At the PBEsol at r2SCAN's lattice level, the Li_{Ga}–Mn_{Ga} complex in α-gallium(III) nitride (charge -2, Cs symmetry, local vibrational mode: the highest of 8, mostly of atoms other than the defect's Li) (remark: may lie within the host's longitudinal optical band) shows a harmonic wavenumber of 728 cm-1.

At the rev-vdW-DF2 level, the band of the Si-O stretch of O bonded to Si and Y (the lower in wavenumber of 2 such; one mode per cell) at the reacting site after the step Y-O-H* + HfCl4 → Y-O-HfCl3* + HCl (earlier: YCp3 binds at O-H and loses Cp as CpH, then H2O replaces the grafted group's Cp with OH, releasing CpH (twice)) on α-cristobalite SiO2(101) slab bearing 4.9 single silanols (≡Si-OH) per square nanometer of surface (A_cell = 1.6 nm²) (remark: such values missed their lab check in r2SCAN+rVV10; one OH had gained or lost an atom beforehand, which the equation doesn't show; the product may have lower forms) shows a harmonic wavenumber of 998 cm-1.

At the rev-vdW-DF2 level, the band of the rock of CH3 bonded to C (mixed with the twist of CH2 bonded to C and Zn; the lower in wavenumber of 2 such; 2 modes per cell) at the reacting site after the step O-H* + ZnEt2 → O-ZnEt* + C2H6 on amorphous InGaZnO4 with 6.9 OH/nm² (A_cell = 1.2 nm²) (remark: such values missed their lab check in r2SCAN+rVV10; one small patch, and a learned potential made the glass; the product may have lower forms) shows a harmonic wavenumber (intensity-weighted mean) of 930 cm-1.

At the DFT-PBEsol level, the band of the rock of CH3 bonded to Si (mixed with the Si-N stretch of NH2 bonded to Si; the highest in wavenumber of 3 such; 3 modes per cell) at the reacting site after the step N-H* + SiMe3Cl → N-SiMe3* + HCl on β-Si3N4(0001) with NH2 and NH coverages of 6.0 and 6.0 nm⁻² (A_cell = 1.5 nm²) (remark: such values missed their lab check in r2SCAN+rVV10; the product may have lower forms) shows a harmonic wavenumber (intensity-weighted mean) of 830 cm-1.

According to r2SCAN+rVV10, the band of the C-O stretch of O bonded to C and Rh (one mode per cell) at the reacting site after the step CoCp(CO)2 → Co(C5H5)(CO)* + CO* on Rh(111) (clean) (A_cell = 1.0 nm²) (remark: such values missed their lab check in r2SCAN+rVV10; the product may have lower forms) has a harmonic wavenumber of 1485 cm-1 and a harmonic wavenumber with D in place of H of 1485 cm-1.

At the DFT-PBEsol level, the band of the Zr-F stretch of F bonded to two Zr (mixed with the antisymmetric Zr-F stretch of F bonded to three Zr; the higher in wavenumber of 2 such; 8 modes per cell) on fluorinated monoclinic ZrO2(-111), with 18.0 F per nm² (1.3 nm² cell) (remark: such values missed their lab check in r2SCAN+rVV10; less sure, as it couples to atoms that were held) shows a harmonic wavenumber (intensity-weighted mean) of 527 cm-1.

According to HSE06 at r2SCAN's lattice, the Si_{Hf}–Cu_{i} complex in monoclinic hafnium dioxide (charge +2, C1 symmetry, local vibrational mode: the only one, mainly a stretch of O-Si) (remark: its lab check passed, but had no case like this; may lie within the host's longitudinal optical band) has a harmonic wavenumber of 876 cm-1.

According to DFT-PBEsol, the band of the antisymmetric C-H stretch of CH2 bonded to C and N (the higher in wavenumber of 2 such; 2 modes per cell) at the reacting site after the step Hf(NEtMe)4 → Hf(NEtMe)3* + NEtMe* on p(2×2) asymmetric-dimer phase of bare Ge(100) (A_cell = 1.3 nm²) (remark: another conformer than in r2SCAN+rVV10; the product may have lower forms) has a harmonic wavenumber (intensity-weighted mean) of 2928 cm-1.